Calculated properties

a CuInP2S6-type monolayer of CuLaP2S6, relaxed from a polar start, dipole pointing down / HSE06 on r2SCAN+rVV10 geometries (remark: not checked against measurements; another form is lower than the polar one) / out-of-plane 2D polarization (positive upward): -0.410 pC/m / electrostatic potential step (vacuum above minus below): -0.046 V
aqueous-phase [Au(C₂H₆NO)(H₂O)₂]2+, square planar, singlet, ligand bound by 1 alcohol O and 1 amine N; ligand, in any protonation state: ethanolamine / ωB97M-V/SMD//B3LYP-D4 with no outer waters / Wiberg bond order from Au to the ligand's alcohol O: 0.61 / Wiberg bond order from Au to the ligand's amine N: 0.52 / lowest Wiberg bond order from Au to water: 0.27 / highest Wiberg bond order from Au to water: 0.28
Ti (P6₃/mmc), Bi diffusion via vacancies, on the Ti sublattice, in a pair with one Ti vacancy / r²SCAN (remark: this method missed its lab check on differences between solutes) / activation energy of diffusion with equilibrium vacancies: 2.57 eV / activation energy of diffusion at a fixed vacancy concentration: 0.23 eV
a-Si₃N₄ with 4.3 NH₂/nm² and 4.3 NH/nm², etch step (*N)SiF3 + HF(g) → *NH + SiF4(g) (HF breaking the last Si-N back bond; once the site has reacted with 2 HF), Si center with bond distances of 1.57, 1.58 and 1.59 Å to F and 1.68 Å to N before reaction, 1.68 Å bond cleaved, 1.16 nm² simulation cell / rev-vdW-DF2//r2SCAN+rVV10 (remark: r2SCAN+rVV10 missed its lab check on barriers; a higher saddle may lie on the way; its edge-sharing tetrahedra may be unusually reactive; one patch of a glass that a learned potential made; one site of one small amorphous model; the reference surface relaxed to a lower form; the surface is metastable, as it has a lower form) / activation barrier (from the adsorbed state): 1.72 eV / transition-state energy (relative to the separated reactants): 0.92 eV / reverse barrier (from the adsorbed products): 2.01 eV
gaseous Mo(acac)3⁺, triplet, cation of: tris(acetylacetonato)molybdenum / B2GP-PLYP-D3(BJ)//ωB97X-D3(BJ) (remark: the singlet is spin-contaminated, so the true gap is probably about twice this) / electronic energy of the singlet relative to the triplet: 0.36 eV
reaction N₂O* → NO* + N* on Ru(0001) precovered with 0.6 p-cymene per nm², 1.59 nm² cell, cymene: p-cymene / rev-vdW-DF2 (remark: this method missed its lab check on clean surfaces' barriers; any barrier to entering the layer is left out) / energy of the transition state relative to the gas-phase reactant: -1.24 eV
substoichiometric polar Pca2_1 ZrO₂ with uncompensated oxygen vacancies occupying 3.12% of the O sublattice, Zr₃₂O₆₂ supercell of a (001) film at -2% biaxial strain, uniform switching path where polar and spacer layers trade places in function / LDA (remark: the same calculation in r2SCAN+rVV10 missed its lab check; an electronic state is unsure; real films switch at far lower fields) / intrinsic coercive field from the path's steepest slope (forward): 11.2 MV/cm / intrinsic coercive field from the path's steepest slope (backward): 10.2 MV/cm
dissociation of adsorbed Si₃H₈ into adsorbed SiH₃SiH₂ and SiH₃ on the Co/Si-terminated CoSi(100) surface bearing 1.9 cyclopentadienyl (Cp) per nm², periodic surface cell of 1.56 square nanometres / RPBE//rev-vdW-DF2 / reverse activation barrier from the separately adsorbed products: 1.23 eV / energy of the transition state relative to the gas-phase reactant: -1.01 eV
otherwise clean Si(001)-2×1, band of the Si-Cl stretch of Cl bonded to Si (one mode per cell) at the reacting site before the step Cl* + H* → HCl(g) (at the two atoms of one dimer (Si-Cl and Si-H)), 2.4 nm² cell / r2SCAN+rVV10 (remark: not checked against measurements) / infrared intensity (per cell, field normal to the surface): 23 km/mol
H2 adsorbed on bare GaN(10-10), coverage 1.01 per nm², reacted: split into H (on N) and H (on Ga), 1 H-H bond opened / r2SCAN+rVV10 (remark: not checked against measurements; other products may be lower) / reactive adsorption energy from the gas (negative if exothermic): -1.45 eV
cubic Sc₂O₃ (Ia-3), Re replacing Sc, lattice site of multiplicity 8 and Wyckoff letter a, bonded to 6 O, bond lengths averaging 2.12 Å / r²SCAN (remark: the spin is unsure) / unpaired electrons (charge -2): 0.0 / local moment on the Re atom (charge +3, in its PAW sphere): 0.78 μB / local moment on the Re atom (charge +2, in its PAW sphere): 1.62 μB / local moment on the Re atom (charge +1, in its PAW sphere): 2.47 μB / local moment on the Re atom (charge 0, in its PAW sphere): 1.75 μB / local moment on the Re atom (charge -1, in its PAW sphere): 0.94 μB
m-HfO₂, Nb–Sr complex (Nb_Hf–Sr_Hf), q = -2, S = 1/2, approximately C1 symmetry / DD-PBE0 on HSE06 geometries / net spin on all the Hf atoms: 0.05 electrons / net spin on all the Nb atoms: 0.75 electrons / net spin on all the O atoms: 0.20 electrons / net spin on all the Sr atoms: 0.00 electrons
amorphous In-Ga oxide (In:Ga = 1:5), Ga atom (bonded to 4 O at 1.84 to 1.88 Å) (the lower in coupling of 2 such), defect-free, quenched sample 6 / r²SCAN (remark: such values missed their lab check; a learned potential made the glass) / quadrupole coupling C_Q of ⁷¹Ga: 9.3 MHz / field-gradient asymmetry η: 0.76
gaseous dmamp, name: 1-dimethylamino-2-methyl-2-propoxyl radical / binary-encounter-Bethe (BEB) theory on G0W0 levels//ωB97X-D3(BJ) (remark: not checked against measurements) / electron-impact ionization rate coefficient (Maxwellian electrons, kT = 2 eV): 5.2e-16 m³/s / electron-impact ionization rate coefficient (Maxwellian electrons, kT = 3 eV): 4e-15 m³/s / electron-impact ionization rate coefficient (Maxwellian electrons, kT = 5 eV): 2.6e-14 m³/s / electron-impact ionization rate coefficient (Maxwellian electrons, kT = 10 eV): 1.4e-13 m³/s
2H-AlN, Hf–O complex (Hf_Al–O_N), charge +1, spin 1/2, about C1 symmetry, nucleus: N with 3 Al at 1.87 to 1.90 Å and 1 Hf at 2.10 Å, 2.1 Å from the atom with the most spin / r2SCAN on HSE06 geometries / quadrupole coupling eQVzz/h of ¹⁴N: -0.78 MHz / net spin on the atom (in its Voronoi cell): 0.044 electrons
CaMgSi₂O₆ in the amorphous state, reaction Si-O + NH3 → Si-NH2 + H-O of one molecule with one Si-O bond, for cleavage of one 1.65 Å bond chosen for its low final-state energy, with attack on Si bound to 4 O and the leaving O bridging 1 Si and 2 Mg at 113° and 125° to the cleaved bond / r2SCAN+rVV10 (remark: not checked against measurements; a learned potential made the glass; other bonds change too; the search is unsure in glasses with a metal) / energy of the molecule beside the bond before it reacts (relative to the free gas and the empty glass): -0.17 eV
H₂* → 2 H* on aluminum/cobalt-terminated CoAl(110) precovered with 7.7 chlorine atoms per square nanometre, periodic surface cell of 0.91 square nanometres / RPBE//rev-vdW-DF2 (remark: not checked against measurements; it may split as it lands) / reaction energy (each species adsorbed separately): -0.71 eV
reaction AlH2(hfac)* → AlH(hfac)* + H* on Al/Cu-terminated θ-CuAl2(101), hfac: hexafluoroacetylacetonate / harmonic transition-state theory on rev-vdW-DF2 (remark: this method missed its lab check on barriers; the barrier may be too low, as DFT didn't follow the whole path) / log10 of the forward rate constant in s⁻¹ (200 °C): 9.2 / log10 of the forward rate constant in s⁻¹ (300 °C): 9.9 / log10 of the forward rate constant in s⁻¹ (400 °C): 10.3 / log10 of the backward rate constant in s⁻¹ (300 °C, per site at unit coverages): 6.9 / log10 of the reaction probability per collision from the gas (300 °C): 0.0
amorphous InGaZnO_x (In/Ga/Zn molar ratio 3/1/1), In atom (bonded to 5 O; 3.24 Å from the defect) at an O vacancy (charge +2; the missing O was bonded to 1 In, 1 Ga and 1 Zn; nearest metals In at 2.1 Å, Ga at 2.1 Å, Zn at 2.4 Å, In at 3.2 Å and Ga at 3.3 Å) / r²SCAN (remark: such values missed their lab check, which had only other elements; a learned potential made the glass) / quadrupole coupling C_Q of ¹¹⁵In: -145 MHz / field-gradient asymmetry η: 0.85
Ce-doped tetragonal Hf₀.₅Zr₀.₅O₂ (P42/nmc) with 12.5% of the cation sites substituted, 0% biaxial strain relative to the polar phase's (001) plane, lowest-energy orientation for this phase, one Hf₁₄Zr₁₄Ce₄O₆₄ SQS cell / PBEsol (remark: the same calculation in r2SCAN+rVV10 missed its lab check) / energy relative to the polar Pca21 film: 32.1 meV per formula unit
MoCp2Cl2 adsorbed on Mo(110) precovered with 14.3 Al per nm², periodic surface cell of 1.75 square nanometres / rev-vdW-DF2 (remark: this method missed its lab check on clean surfaces; an adsorbed state may be short-lived; it may split as it lands; the clean surface was searched harder than the layer; it binds differently on the clean surface) / change in adsorption energy from the clean surface (positive if weaker): 1.73 eV
Rh1 Si1 (Pnma), self-supporting film (orientation (001), thickness 1.28 nm), 16-atomic-layer slab, Si-terminated on both sides, unrelaxed spacing of 0.93 Å to the subsurface Rh layer / r²SCAN / relaxed interlayer spacing (layers 1 and 2 from the top): 0.797 Å / relaxed interlayer spacing (layers 2 and 3 from the top): 0.528 Å / relaxed interlayer spacing (layers 3 and 4 from the top): 0.958 Å
hydroxylated anatase TiO2(001), with 4.7 terminal OH per nm², surface O atom (bonded to Ti, and to Ti of the adsorbate; 0.3 Å above the adsorbate-free surface's top heavy atom) beside the adsorbed product of the step O-H* + Ti(OEt)4 → O-Ti(OEt)3* + EtOH, coverage 0.78 per nm² / r2SCAN+rVV10 (remark: the real surface's full reconstruction is left out; the product may have lower forms) / bond length O-Ti: 1.79 Å / bond length O-Ti (to the adsorbate): 1.84 Å
Cl-terminated Ge(111) (one Cl per top Ge atom) with 6.4 Cl per nm² additionally adsorbed, removal of one surface atom as GeCl2(g), in-plane supercell area: 1.25 nm2 / r2SCAN+rVV10 (remark: not checked against measurements; a rebuilt layer, which a real surface needn't reach; an upper bound) / removal energy (at the easiest site found, with any ligands taken from the surface): 0.88 eV